DFT results

AgHg2AlS4 (space group I-42m), lead atom occupying a silver lattice site (Pb_Ag), 1 out of 5
functional: DFT-LDA
remark: doubtful: it includes the strain energy of another functional's geometry
substitution energy E_sub: 0.68 eV

BaPd2Al5(010) slab (space group Immm), d_slab = 18.3 Å
functional: r²SCAN
specific surface energy: 1.15 J/m2

Ru2CoAl2 (space group I4/mmm)
functional: GGA-PBEsol
a-axis lattice constant: 3.054 Å
lattice parameter c: 14.03 Å
crystal density: 8.000 g cm⁻³
average nearest-neighbour interatomic distance: 2.516 Å
smallest interatomic separation: 2.495 Å

Nb4Mn6SiGe (space group P-3m1)
functional: HSE
density of states within about 0.4 eV of the Fermi energy: 0.528 states/eV per atom
spin polarization near the Fermi level: 14.69 %
largest single-site spin moment (m_max): 3.907 μ_B

Ti4GaC2Se (space group P-6m2), vanadium atom occupying a titanium lattice site (site 2 of 2), 1 out of 16
functional: r²SCAN
a-axis lattice constant: 3.161 Å
lattice parameter c: 12.41 Å
mean distance between the dopant and its 3 nearest neighbours: 2.061 Å
atomic volume change ΔΩ/Ω_0: -0.940 %

AgCu8Sn3 (space group C2)
functional: r²SCAN
remark: doubtful
density of states within about 0.4 eV of the Fermi energy: 0.240 states/eV per atom

BeHg3Te4 (space group P-43m), neutral beryllium monovacancy (V_Be), 32 atoms per supercell, pure elements as reference
functional: MS1
remark: doubtful: it includes the strain energy of another functional's geometry
E_f: 1.39 eV

Au5Ag2Cu(100) slab (space group I4/mmm), d_slab = 6.0 Å
functional: GGA-PBEsol
specific surface energy: 1.27 J/m2

SrCu2SnSb2 (space group P-3m1), neutral tin-on-strontium antisite (Sn_Sr), 24-atom supercell
functional: HSE
remark: doubtful
density of states within about 0.4 eV of the Fermi energy: 0.166 states/eV per atom

Ti4SnBiN2(11-20) slab (space group P-6m2), d_slab = 4.8 Å
functional: r²SCAN
electron work function: 3.74 eV

Ti5PdSb2(100) slab (space group I4/mcm), d_slab = 10.4 Å
functional: SevenNet-l3i5 (machine-learned potential)
specific surface energy: 1.17 J/m2

Cu2ZnSiSTe3 (space group Cm), antimony atom occupying a tellurium lattice site (Sb_Te) (site 1 of 2), 1 out of 12
functional: r²SCAN
substitution energy E_sub: 0.94 eV